Calculated properties

Q: What does HSE06 on r2SCAN+rVV10 geometries give for zb-GaN:Be,Sn with Be on 4.17% and Sn on 4.17% of cation sites (stress-free, one quasi-random Ga44Be2Sn2N48 cell) (remark: not checked against measurements)?
A: The E_VBM − E_VBM(wurtzite), aligned at the anions is 0.03 eV and the CBO with respect to the wurtzite phase (anion-aligned, positive if higher than in wurtzite) is -0.22 eV.

Task: estimate the HSE06 on r2SCAN+rVV10 geometries result for zinc blende Al0.67Sc0.33N with Zn on 4.17% of the cation sites and Hf on 4.17% of the cation sites (stress-free, one quasi-random Al28Sc16Hf2Zn2N48 cell) (remark: not checked against measurements).
Answer: E_VBM − E_VBM(wurtzite), aligned at the anions 0.14 eV and CBO with respect to the wurtzite phase (anion-aligned, positive if higher than in wurtzite) -0.51 eV

Q: What does HSE06 on r2SCAN+rVV10 geometries give for zinc blende Zn0.67Mg0.33O with uncompensated vacancies on 4.17% of the O sites (stress-free, one quasi-random Zn32Mg16O46 cell) (remark: not checked against measurements)?
A: The E_VBM − E_VBM(wurtzite), aligned at the anions is 0.19 eV and the CBO with respect to the wurtzite phase (anion-aligned, positive if higher than in wurtzite) is -0.35 eV.

Q: What does HSE06 on r2SCAN+rVV10 geometries give for zb-GaN:Sr,Zr with Sr on 12.5% and Zr on 12.5% of cation sites (stress-free, one quasi-random Ga36Sr6Zr6N48 cell) (remark: not checked against measurements)?
A: The E_VBM − E_VBM(wurtzite), aligned at the anions is -0.24 eV and the CBO with respect to the wurtzite phase (anion-aligned, positive if higher than in wurtzite) is -0.09 eV.

Task: estimate the HSE06 on r2SCAN+rVV10 geometries result for rock salt AlN with P on 4.17% of the anion sites (stress-free, Al48P2N46 cell) (remark: not checked against measurements).
Answer: E_VBM − E_VBM(wurtzite), aligned at the anions 1.15 eV and CBO with respect to the wurtzite phase (anion-aligned, positive if higher than in wurtzite) 0.18 eV

Q: What does HSE06 on r2SCAN+rVV10 geometries give for zinc blende ZnO with Y on 8.33% of the cation sites and compensating vacancies on 4.17% of the cation sites (stress-free, one quasi-random Zn42Y4O48 cell) (remark: not checked against measurements)?
A: The E_VBM − E_VBM(wurtzite), aligned at the anions is -0.14 eV and the CBO with respect to the wurtzite phase (anion-aligned, positive if higher than in wurtzite) is -0.04 eV.